First-principles data

W at the (10-12)[1-210] symmetric tilt grain boundary in hcp Ru, sitting substitutionally on Ru positions, solute excess counted as 5.84 solute atoms per nm²; r2SCAN + Landauer transport (remark: this method missed its lab check on pure metals' clean boundaries; may not be converged); segregation-induced change in GB specific resistance: 0.005 fΩ m²; areal resistance: 0.549 fΩ m²; R̄: 48.9 %; Landauer conductance divided by cross-sectional area: 0.8902 ×10¹⁵ S/m²
S at the Σ9 (221)[1-10] symmetric tilt grain boundary in bcc Mo, sitting substitutionally on Mo positions, solute excess counted as 1.12 solute atoms per nm²; LAK + Landauer transport (remark: the same calculation in r2SCAN missed its lab check on pure metals' clean boundaries; may not be converged); segregation-induced change in GB specific resistance: 0.010 fΩ m²; areal resistance: 0.954 fΩ m²; R̄: 52.3 %; Landauer conductance divided by cross-sectional area: 0.5487 ×10¹⁵ S/m²
Σ75 52.2° asymmetric (3 -4 0)/(2 -11 10) GB in fcc Cu with segregated N, putative ground state, 2.09 solutes/nm²; PBEsol + Landauer transport (remark: the same calculation in r2SCAN missed its lab check on pure metals' clean boundaries); segregation-induced change in GB specific resistance: 0.207 fΩ m²; areal resistance: 0.402 fΩ m²; R̄: 32.0 %; Landauer conductance divided by cross-sectional area: 0.7952 ×10¹⁵ S/m²